Calculations on LiNO3 (space group No. 167) with r2SCAN meta-GGA yield a density ρ of 2.42 g/cm^3, a ΔE vs. competing phases of -268 meV atom⁻¹ and a cohesive energy (E_coh) of 4.01 eV per atom. In experiments on it, the density is 2.38 g/cm³ (hexagonal).
With r2SCAN meta-GGA, we obtain for FeGa6Si2 (space group P-62m) a ΔE_f of 0.17 eV per atom.
Calculations on hexagonal FeGe (space group No. 191) with r2SCAN meta-GGA yield an elastic shear modulus of 66 GPa and an E of 165 GPa.
With HSE06 hybrid DFT, we obtain for Ba3PbF8 (space group I4/mmm) a calculated minimum vertical gap between the valence and conduction bands of 7.17 eV and a calculated E_gap with SO coupling of 6.29 eV.
With the RPA on formation and cohesion (on r²SCAN's orbitals), we obtain for Hf3AlO (space group No. 63) an atomisation energy per atom within the random phase approximation (RPA) of 6.18 eV per atom and a formation energy in the random phase approximation of -1.24 eV per atom.
Calculations on MnSnF4 (space group No. 2) with PBEsol+DMFT at 600 K yield a magnetic-ion PDOS normalized to the total DOS at the poorer DMFT gap edge (0 when the gap is absent or determined by a wide band) of 1 %.
With DFT (PBEsol), we obtain for Cr5B3 (space group No. 140) a magnetic moment of 0.00 μB/atom.
Calculations on MgCoO2 (space group No. 11) with PBEsol+DMFT at 600 K yield a fractional character of one magnetic ion type at the poorer band-gap edge from DMFT of 84 %.
Calculations on Li6O(PO4)Br (space group F-43m) with HSE06 hybrid DFT yield a calculated minimum vertical gap between the valence and conduction bands of 7.06 eV.
Calculations on the (101) surface of ZnAl2Se2S2 (space group Imma) with r2SCAN meta-GGA yield an ionization potential (IP) of 5.91 eV.
With HSE06+D3, we obtain for Na2PdS2 (space group Cmc21) a ΔE_f of -1.03 eV per atom.
With HSE06 hybrid DFT, we obtain for BaLa2Y2O7 (space group No. 36) a calculated E_gap of 5.75 eV.